First-principles data

PBEsol+DMFT predicts that RuIr4Si5 in Cmmm (on the lattice of RuCo4Si5) has a largest lasting magnetic moment of any d shell in the paramagnetic regime of 0.095 μ_B, a largest instantaneous d-shell magnetic moment of 1.349 μ_B and a QP mass enhancement of 1.020. PBEsol+DMFT gives Mg$_2$VO$_3$ in Immm, orthorhombic (uniaxial strain ∥ [010]: -1%) a largest lasting magnetic moment of any d shell in the paramagnetic regime of 2.906 μ_B and a largest instantaneous d-shell magnetic moment of 2.982 μ_B. PBEsol+DMFT gives CuAl2-type dimolybdenum boride a largest lasting magnetic moment of any d shell in the paramagnetic regime of 0.053 μ_B, a largest instantaneous d-shell magnetic moment of 1.735 μ_B and a QP mass enhancement of 1.095. PBEsol+DMFT predicts that Ni7Cu2 in C2/m has a largest lasting magnetic moment of any d shell in the paramagnetic regime of 0.315 μ_B, a largest instantaneous d-shell magnetic moment of 1.027 μ_B and a QP mass enhancement of 2.253. PBEsol+DMFT predicts that Ni$_3$N (nickel nitride) in P6$_3$22, hexagonal ((10$\bar{1}$0)-plane biaxial strain: +2%) has a largest lasting magnetic moment of any d shell in the paramagnetic regime of 0.108 μ_B, a largest instantaneous d-shell magnetic moment of 1.074 μ_B and a QP mass enhancement of 1.574. PBEsol+DMFT predicts that Mn2FeAs in F-43m (+1% uniaxial strain along [111], other dimensions held) has a largest lasting magnetic moment of any d shell in the paramagnetic regime of 2.811 μ_B and a largest instantaneous d-shell magnetic moment of 3.107 μ_B. PBEsol+DMFT gives Pt$_3$Pd$_2$In in Fddd, orthorhombic (at 10 GPa) a largest lasting magnetic moment of any d shell in the paramagnetic regime of 0.028 μ_B, a largest instantaneous d-shell magnetic moment of 0.705 μ_B and a QP mass enhancement of 1.014. PBEsol+DMFT gives TaMnPd$_6$ in P4/mmm, tetragonal (at 10 GPa) a largest lasting magnetic moment of any d shell in the paramagnetic regime of 4.094 μ_B and a largest instantaneous d-shell magnetic moment of 4.170 μ_B. PBEsol+DMFT predicts that Ru13Ir3 in P4/mmm (on the lattice of Fe13Ir3) has a largest lasting magnetic moment of any d shell in the paramagnetic regime of 0.271 μ_B, a largest instantaneous d-shell magnetic moment of 1.589 μ_B and a QP mass enhancement of 1.298. PBEsol+DMFT predicts that AgFe$_2$SbTe$_4$ in Aem2, orthorhombic ((001)-plane biaxial strain: -2.4%) has a largest lasting magnetic moment of any d shell in the paramagnetic regime of 2.567 μ_B and a largest instantaneous d-shell magnetic moment of 2.731 μ_B. PBEsol+DMFT gives La$_2$Pd$_2$Au$_3$ in C2/m, monoclinic a largest lasting magnetic moment of any d shell in the paramagnetic regime of 0.006 μ_B, a largest instantaneous d-shell magnetic moment of 0.691 μ_B and a QP mass enhancement of 1.005. PBEsol+DMFT gives Sc$_2$OsNi in P4/mmm, tetragonal a largest lasting magnetic moment of any d shell in the paramagnetic regime of 0.040 μ_B, a largest instantaneous d-shell magnetic moment of 0.994 μ_B and a QP mass enhancement of 1.076. PBEsol+DMFT predicts that Fe$_2$Pd$_6$CuAg in Cm, monoclinic has a largest lasting magnetic moment of any d shell in the paramagnetic regime of 2.892 μ_B and a largest instantaneous d-shell magnetic moment of 3.021 μ_B. PBEsol+DMFT gives NbRuCoAl in Pmmm, orthorhombic a largest lasting magnetic moment of any d shell in the paramagnetic regime of 0.486 μ_B, a largest instantaneous d-shell magnetic moment of 1.708 μ_B and a QP mass enhancement of 1.600. PBEsol+DMFT predicts that TiMo$_3$ in Fm$\bar{3}$m, cubic has a largest lasting magnetic moment of any d shell in the paramagnetic regime of 0.069 μ_B, a largest instantaneous d-shell magnetic moment of 1.768 μ_B and a QP mass enhancement of 1.117. PBEsol+DMFT gives Nb4Cr2IrRh in P4/mmm a largest lasting magnetic moment of any d shell in the paramagnetic regime of 0.093 μ_B, a largest instantaneous d-shell magnetic moment of 1.806 μ_B and a QP mass enhancement of 1.117. PBEsol+DMFT gives TaCo$_4$Si$_5$ in P4/mmm, tetragonal a largest lasting magnetic moment of any d shell in the paramagnetic regime of 0.199 μ_B, a largest instantaneous d-shell magnetic moment of 1.312 μ_B and a QP mass enhancement of 1.263. PBEsol+DMFT gives Hf4Mn in Ibam (-0.5% biaxial strain in the (001) plane) a largest lasting magnetic moment of any d shell in the paramagnetic regime of 0.530 μ_B, a largest instantaneous d-shell magnetic moment of 2.024 μ_B and a QP mass enhancement of 1.203. PBEsol+DMFT gives NbV$_2$As in Cmcm, orthorhombic (using the NbV$_2$P cell parameters) a largest lasting magnetic moment of any d shell in the paramagnetic regime of 0.173 μ_B, a largest instantaneous d-shell magnetic moment of 1.855 μ_B and a QP mass enhancement of 1.242. PBEsol+DMFT predicts that VCoGe2 in P4/nmm (-1% biaxial strain in the (001) plane) has a largest lasting magnetic moment of any d shell in the paramagnetic regime of 0.400 μ_B, a largest instantaneous d-shell magnetic moment of 1.930 μ_B and a QP mass enhancement of 1.415. PBEsol+DMFT predicts that NiAu$_2$CuSn$_4$ in C2/m, monoclinic has a largest lasting magnetic moment of any d shell in the paramagnetic regime of 0.035 μ_B, a largest instantaneous d-shell magnetic moment of 0.947 μ_B and a QP mass enhancement of 1.056. PBEsol+DMFT predicts that Fe2Pt3Mn2 in C2/m (remark: not the ground state) has a largest lasting magnetic moment of any d shell in the paramagnetic regime of 3.678 μ_B and a largest instantaneous d-shell magnetic moment of 3.823 μ_B. PBEsol+DMFT predicts that L10 CoPt has a largest lasting magnetic moment of any d shell in the paramagnetic regime of 1.217 μ_B, a largest instantaneous d-shell magnetic moment of 1.778 μ_B and a QP mass enhancement of 2.724. PBEsol+DMFT gives RuIr$_4$Ni$_5$ in P3m1, trigonal a largest lasting magnetic moment of any d shell in the paramagnetic regime of 0.367 μ_B, a largest instantaneous d-shell magnetic moment of 1.567 μ_B and a QP mass enhancement of 1.770.